Relaxed structures from a DFT study of AlH(acac) adsorbed on Al-terminated NiAl(100)

They can include metastable forms and reference structures, such as a clean host or a free molecule. Learned potentials proposed many of the starting structures, and made any amorphous part.

A slab (Al49C5H8Ni36O2), relaxed in rev-vdW-DF2 with the first 48 atoms held:
100
Lattice="10.3862 0 0 -3.9947 9.5872 0 0 0 25" pbc="T T F"
Al 1.997 0.4 6
Al 5.992 1.198 6
Al -0.399 1.997 6
Al 3.595 2.796 6
Al 7.59 3.595 6
Al 1.198 4.394 6
Al 5.193 5.193 6
Al -1.198 5.992 6
Al 2.796 6.791 6
Al 6.791 7.59 6
Al 0.399 8.389 6
Al 4.394 9.188 6
Ni 0 0 7.44
Ni 3.995 0.799 7.44
Ni 7.989 1.598 7.44
Ni 1.598 2.397 7.44
Ni 5.593 3.196 7.44
Ni -0.799 3.995 7.44
Ni 3.196 4.794 7.44
Ni 7.19 5.593 7.44
Ni 0.799 6.392 7.44
Ni 4.794 7.19 7.44
Ni -1.598 7.989 7.44
Ni 2.397 8.788 7.44
Al 1.997 0.4 8.881
Al 5.992 1.198 8.881
Al -0.399 1.997 8.881
Al 3.595 2.796 8.881
Al 7.59 3.595 8.881
Al 1.198 4.394 8.881
Al 5.193 5.193 8.881
Al -1.198 5.992 8.881
Al 2.796 6.791 8.881
Al 6.791 7.59 8.881
Al 0.399 8.389 8.881
Al 4.394 9.188 8.881
Ni 0 0 10.321
Ni 3.995 0.799 10.321
Ni 7.989 1.598 10.321
Ni 1.598 2.397 10.321
Ni 5.593 3.196 10.321
Ni -0.799 3.995 10.321
Ni 3.196 4.794 10.321
Ni 7.19 5.593 10.321
Ni 0.799 6.392 10.321
Ni 4.794 7.19 10.321
Ni -1.598 7.989 10.321
Ni 2.397 8.788 10.321
Al -0.413 1.994 11.728
Al 1.203 4.417 11.739
Al 2.797 6.773 11.743
Al 4.403 9.184 11.739
Al 1.993 0.394 11.783
Al 5.964 1.201 11.758
Al 3.621 2.8 11.771
Al 7.587 3.607 11.78
Al 5.211 5.172 11.786
Al -1.207 6.028 11.783
Al 6.82 7.573 11.788
Al 0.372 8.379 11.774
Ni 2.39 8.759 13.122
Ni 7.945 1.583 13.205
Ni 1.58 2.427 13.155
Ni -0.785 4.016 13.196
Ni 4.809 7.17 13.163
Ni -3.98 9.577 13.235
Ni 3.935 0.789 13.255
Ni 5.656 3.185 13.311
Ni 3.199 4.785 13.264
Ni 0.831 6.397 13.299
Ni 7.197 5.565 13.373
Ni -1.621 8.089 13.385
Al -0.465 1.956 14.483
Al 4.359 9.154 14.543
Al 5.983 1.124 14.58
Al 3.632 2.781 14.594
Al 1.217 4.381 14.571
Al 5.166 5.192 14.647
Al -1.168 6.016 14.581
Al 2.843 6.829 14.575
Al 6.742 7.606 14.642
Al 0.443 8.411 14.628
Al 7.66 3.553 14.724
Al 1.957 0.533 14.816
O -0.683 2.171 16.302
O 1.116 4.081 16.426
C 8.626 3.167 16.601
Al 1.109 2.186 16.855
C -1.173 4.426 17.105
C 0.124 4.839 17.076
H 7.269 1.6 17.242
H 1.299 6.638 17.177
C 7.709 2.529 17.638
H -1.863 5.067 17.662
C 0.673 6.002 17.827
H 6.884 3.212 17.894
H -0.13 6.616 18.256
H 1.291 2.157 18.439
H 8.263 2.281 18.561
H 1.321 5.636 18.641

A slab (Al49C5H8Ni36O2), relaxed in rev-vdW-DF2 with the first 48 atoms held:
100
Lattice="10.3862 0 0 -3.9947 9.5872 0 0 0 25" pbc="T T F"
Al 1.997 0.4 6
Al 5.992 1.198 6
Al -0.399 1.997 6
Al 3.595 2.796 6
Al 7.59 3.595 6
Al 1.198 4.394 6
Al 5.193 5.193 6
Al -1.198 5.992 6
Al 2.796 6.791 6
Al 6.791 7.59 6
Al 0.399 8.389 6
Al 4.394 9.188 6
Ni 0 0 7.44
Ni 3.995 0.799 7.44
Ni 7.989 1.598 7.44
Ni 1.598 2.397 7.44
Ni 5.593 3.196 7.44
Ni -0.799 3.995 7.44
Ni 3.196 4.794 7.44
Ni 7.19 5.593 7.44
Ni 0.799 6.392 7.44
Ni 4.794 7.19 7.44
Ni -1.598 7.989 7.44
Ni 2.397 8.788 7.44
Al 1.997 0.4 8.881
Al 5.992 1.198 8.881
Al -0.399 1.997 8.881
Al 3.595 2.796 8.881
Al 7.59 3.595 8.881
Al 1.198 4.394 8.881
Al 5.193 5.193 8.881
Al -1.198 5.992 8.881
Al 2.796 6.791 8.881
Al 6.791 7.59 8.881
Al 0.399 8.389 8.881
Al 4.394 9.188 8.881
Ni 0 0 10.321
Ni 3.995 0.799 10.321
Ni 7.989 1.598 10.321
Ni 1.598 2.397 10.321
Ni 5.593 3.196 10.321
Ni -0.799 3.995 10.321
Ni 3.196 4.794 10.321
Ni 7.19 5.593 10.321
Ni 0.799 6.392 10.321
Ni 4.794 7.19 10.321
Ni -1.598 7.989 10.321
Ni 2.397 8.788 10.321
Al 3.61 2.799 11.747
Al 1.203 4.38 11.72
Al -1.237 6 11.746
Al 0.397 8.383 11.748
Al 1.995 0.38 11.765
Al 6.04 1.182 11.766
Al -0.401 1.997 11.765
Al 7.586 3.607 11.757
Al 5.202 5.209 11.784
Al 2.796 6.787 11.77
Al 6.751 7.611 11.8
Al 4.404 9.19 11.802
Ni 0.763 6.353 13.15
Ni 4.056 0.795 13.15
Ni 1.623 2.368 13.211
Ni 5.624 3.163 13.201
Ni -0.787 4.011 13.194
Ni 3.186 4.8 13.211
Ni 2.398 8.717 13.247
Ni -0.006 0.106 13.315
Ni 8.061 1.647 13.333
Ni 7.143 5.66 13.347
Ni -1.612 7.974 13.272
Ni 4.671 7.164 13.354
Al 1.25 4.336 14.496
Al 2.076 0.403 14.59
Al 6.019 1.17 14.6
Al 3.644 2.755 14.566
Al 7.587 3.645 14.563
Al 5.136 5.14 14.63
Al -1.194 6.006 14.578
Al 6.72 7.674 14.601
Al 0.406 8.409 14.575
Al 4.366 9.202 14.64
Al -0.349 2.086 14.731
Al 2.653 6.753 14.81
O 1.03 4.118 16.312
O -0.887 5.911 16.434
C 0.035 3.038 16.612
Al 1.007 5.912 16.859
C -1.221 3.624 17.123
C -1.637 4.919 17.092
H 1.605 1.679 17.245
H 6.936 6.071 17.169
C 0.678 2.119 17.644
H 8.526 2.933 17.683
C 7.579 5.466 17.833
H -0.006 1.295 17.903
H 6.973 4.664 18.276
H 1.046 6.098 18.442
H 0.929 2.672 18.566
H -2.452 6.134 18.635

A slab (Al49C5H8Ni36O2), relaxed in rev-vdW-DF2 with the first 48 atoms held:
100
Lattice="10.3862 0 0 -3.9947 9.5872 0 0 0 25" pbc="T T F"
Al 1.997 0.4 6
Al 5.992 1.198 6
Al -0.399 1.997 6
Al 3.595 2.796 6
Al 7.59 3.595 6
Al 1.198 4.394 6
Al 5.193 5.193 6
Al -1.198 5.992 6
Al 2.796 6.791 6
Al 6.791 7.59 6
Al 0.399 8.389 6
Al 4.394 9.188 6
Ni 0 0 7.44
Ni 3.995 0.799 7.44
Ni 7.989 1.598 7.44
Ni 1.598 2.397 7.44
Ni 5.593 3.196 7.44
Ni -0.799 3.995 7.44
Ni 3.196 4.794 7.44
Ni 7.19 5.593 7.44
Ni 0.799 6.392 7.44
Ni 4.794 7.19 7.44
Ni -1.598 7.989 7.44
Ni 2.397 8.788 7.44
Al 1.997 0.4 8.881
Al 5.992 1.198 8.881
Al -0.399 1.997 8.881
Al 3.595 2.796 8.881
Al 7.59 3.595 8.881
Al 1.198 4.394 8.881
Al 5.193 5.193 8.881
Al -1.198 5.992 8.881
Al 2.796 6.791 8.881
Al 6.791 7.59 8.881
Al 0.399 8.389 8.881
Al 4.394 9.188 8.881
Ni 0 0 10.321
Ni 3.995 0.799 10.321
Ni 7.989 1.598 10.321
Ni 1.598 2.397 10.321
Ni 5.593 3.196 10.321
Ni -0.799 3.995 10.321
Ni 3.196 4.794 10.321
Ni 7.19 5.593 10.321
Ni 0.799 6.392 10.321
Ni 4.794 7.19 10.321
Ni -1.598 7.989 10.321
Ni 2.397 8.788 10.321
Al -0.393 1.992 11.743
Al 2.793 6.776 11.735
Al 4.388 9.193 11.725
Al 1.991 0.412 11.795
Al 5.952 1.213 11.765
Al 3.608 2.798 11.796
Al 7.583 3.597 11.78
Al 1.216 4.399 11.754
Al 5.22 5.168 11.773
Al -1.197 6.011 11.761
Al 6.818 7.562 11.756
Al 0.369 8.406 11.767
Ni 4.811 7.186 13.101
Ni 2.379 8.768 13.121
Ni 7.932 1.581 13.206
Ni -0.778 4.005 13.18
Ni 6.37 9.527 13.203
Ni 3.911 0.834 13.325
Ni 1.61 2.421 13.347
Ni 3.236 4.802 13.254
Ni 7.228 5.554 13.334
Ni 0.821 6.45 13.277
Ni -1.619 8.01 13.279
Ni 5.649 3.211 13.361
Al -0.491 1.921 14.475
Al 1.222 4.477 14.549
Al 4.35 9.134 14.539
Al 5.986 1.125 14.579
Al 5.2 5.259 14.629
Al -1.163 6.007 14.568
Al 2.865 6.836 14.56
Al 6.737 7.575 14.621
Al 0.416 8.43 14.617
Al 1.915 0.343 14.74
Al 3.657 2.845 14.69
Al 7.676 3.552 14.725
O -0.573 2.232 16.295
H 3.21 2.798 16.33
Al 1.361 2.302 16.407
O 1.147 4.215 16.431
C 8.694 3.177 16.585
C -1.164 4.454 17.096
C 0.116 4.917 17.07
H 1.19 6.783 17.146
H 7.4 1.547 17.203
C 7.796 2.492 17.61
H -1.883 5.073 17.642
C 0.608 6.117 17.807
H 6.939 3.136 17.864
H -0.225 6.688 18.238
H 8.352 2.259 18.535
H 1.286 5.801 18.618

A slab (Al49C5H8Ni36O2), relaxed in rev-vdW-DF2 with the first 48 atoms held:
100
Lattice="10.3862 0 0 -3.9947 9.5872 0 0 0 25" pbc="T T F"
Al 1.997 0.4 6
Al 5.992 1.198 6
Al -0.399 1.997 6
Al 3.595 2.796 6
Al 7.59 3.595 6
Al 1.198 4.394 6
Al 5.193 5.193 6
Al -1.198 5.992 6
Al 2.796 6.791 6
Al 6.791 7.59 6
Al 0.399 8.389 6
Al 4.394 9.188 6
Ni 0 0 7.44
Ni 3.995 0.799 7.44
Ni 7.989 1.598 7.44
Ni 1.598 2.397 7.44
Ni 5.593 3.196 7.44
Ni -0.799 3.995 7.44
Ni 3.196 4.794 7.44
Ni 7.19 5.593 7.44
Ni 0.799 6.392 7.44
Ni 4.794 7.19 7.44
Ni -1.598 7.989 7.44
Ni 2.397 8.788 7.44
Al 1.997 0.4 8.881
Al 5.992 1.198 8.881
Al -0.399 1.997 8.881
Al 3.595 2.796 8.881
Al 7.59 3.595 8.881
Al 1.198 4.394 8.881
Al 5.193 5.193 8.881
Al -1.198 5.992 8.881
Al 2.796 6.791 8.881
Al 6.791 7.59 8.881
Al 0.399 8.389 8.881
Al 4.394 9.188 8.881
Ni 0 0 10.321
Ni 3.995 0.799 10.321
Ni 7.989 1.598 10.321
Ni 1.598 2.397 10.321
Ni 5.593 3.196 10.321
Ni -0.799 3.995 10.321
Ni 3.196 4.794 10.321
Ni 7.19 5.593 10.321
Ni 0.799 6.392 10.321
Ni 4.794 7.19 10.321
Ni -1.598 7.989 10.321
Ni 2.397 8.788 10.321
Al 4.385 9.203 11.741
Al 2.015 0.397 11.763
Al 6.006 1.228 11.765
Al -0.391 2.012 11.774
Al 3.627 2.811 11.786
Al 7.588 3.604 11.771
Al 1.204 4.4 11.769
Al 5.183 5.172 11.788
Al -1.206 5.994 11.781
Al 2.76 6.769 11.765
Al 6.787 7.571 11.751
Al 0.392 8.363 11.764
Ni 10.38 -0.001 13.152
Ni 4.049 0.779 13.18
Ni 8.002 1.648 13.249
Ni -0.791 4.014 13.215
Ni 4.72 7.207 13.164
Ni 2.39 8.8 13.156
Ni 1.632 2.416 13.253
Ni 3.132 4.789 13.319
Ni 7.193 5.549 13.296
Ni -1.603 7.974 13.261
Ni 5.716 3.201 13.392
Ni 0.732 6.337 13.364
Al 6.712 7.632 14.511
Al 2.031 0.387 14.587
Al 6.028 1.15 14.631
Al -0.362 1.848 14.633
Al 3.652 2.751 14.586
Al 5.15 5.235 14.582
Al 2.771 6.837 14.592
Al 0.421 8.413 14.604
Al 4.372 9.182 14.575
Al 1.164 4.338 14.684
Al -1.277 6.076 14.723
Al 7.733 3.613 14.766
O 8.429 4.032 16.503
O 0.865 4.151 16.532
C -1.687 5.525 16.694
Al -0.528 2.899 16.923
H 6.549 5.859 16.867
C 0.732 5.227 17.426
C 7.481 6.08 17.412
C -0.475 5.811 17.518
H -2.829 7.175 17.518
H 2.812 5.696 17.59
C 1.944 5.499 18.242
H -0.578 6.622 18.244
H 7.393 5.638 18.42
H -0.421 2.541 18.471
H 2.196 4.621 18.86
H 1.79 6.366 18.898

A slab (Al49C5H8Ni36O2), relaxed in rev-vdW-DF2 with the first 48 atoms held:
100
Lattice="10.3862 0 0 -3.9947 9.5872 0 0 0 25" pbc="T T F"
Al 1.997 0.4 6
Al 5.992 1.198 6
Al -0.399 1.997 6
Al 3.595 2.796 6
Al 7.59 3.595 6
Al 1.198 4.394 6
Al 5.193 5.193 6
Al -1.198 5.992 6
Al 2.796 6.791 6
Al 6.791 7.59 6
Al 0.399 8.389 6
Al 4.394 9.188 6
Ni 0 0 7.44
Ni 3.995 0.799 7.44
Ni 7.989 1.598 7.44
Ni 1.598 2.397 7.44
Ni 5.593 3.196 7.44
Ni -0.799 3.995 7.44
Ni 3.196 4.794 7.44
Ni 7.19 5.593 7.44
Ni 0.799 6.392 7.44
Ni 4.794 7.19 7.44
Ni -1.598 7.989 7.44
Ni 2.397 8.788 7.44
Al 1.997 0.4 8.881
Al 5.992 1.198 8.881
Al -0.399 1.997 8.881
Al 3.595 2.796 8.881
Al 7.59 3.595 8.881
Al 1.198 4.394 8.881
Al 5.193 5.193 8.881
Al -1.198 5.992 8.881
Al 2.796 6.791 8.881
Al 6.791 7.59 8.881
Al 0.399 8.389 8.881
Al 4.394 9.188 8.881
Ni 0 0 10.321
Ni 3.995 0.799 10.321
Ni 7.989 1.598 10.321
Ni 1.598 2.397 10.321
Ni 5.593 3.196 10.321
Ni -0.799 3.995 10.321
Ni 3.196 4.794 10.321
Ni 7.19 5.593 10.321
Ni 0.799 6.392 10.321
Ni 4.794 7.19 10.321
Ni -1.598 7.989 10.321
Ni 2.397 8.788 10.321
Al 5.999 1.191 11.739
Al 7.607 3.602 11.743
Al -1.218 5.979 11.739
Al 0.397 8.402 11.728
Al 1.986 0.398 11.78
Al -0.373 1.989 11.786
Al 3.582 2.82 11.758
Al 1.205 4.369 11.771
Al 5.192 5.222 11.774
Al 2.799 6.797 11.783
Al 6.754 7.584 11.784
Al 4.421 9.168 11.788
Ni 5.617 3.213 13.122
Ni 3.991 0.845 13.206
Ni 8.014 1.591 13.163
Ni 0.764 6.396 13.156
Ni -1.612 7.968 13.196
Ni 2.412 8.778 13.236
Ni 1.633 2.341 13.312
Ni -0.79 3.996 13.263
Ni 3.183 4.851 13.254
Ni 7.197 5.561 13.299
Ni 0.029 0.005 13.374
Ni 4.694 7.173 13.384
Al 6.009 1.244 14.544
Al 0.413 8.464 14.484
Al -0.409 2.024 14.646
Al 3.661 2.833 14.58
Al 7.573 3.538 14.575
Al 1.227 4.366 14.594
Al 5.19 5.144 14.628
Al -1.18 5.98 14.571
Al 6.78 7.552 14.581
Al 4.361 9.226 14.641
Al 2.063 0.35 14.725
Al 2.659 6.777 14.815
O 0.131 8.581 16.302
O -0.941 6.186 16.427
C -1.203 9.193 16.602
Al 0.805 6.921 16.854
C -2.019 6.809 17.08
C -2.138 8.166 17.108
H 3.716 1.461 17.244
H 7.156 5.034 17.184
C 3.029 0.696 17.64
H -2.995 8.555 17.667
C 7.509 5.855 17.835
H 2.081 1.195 17.897
H 6.637 6.359 18.272
H 0.904 6.765 18.439
H 3.47 0.28 18.563
H 8.101 5.394 18.643
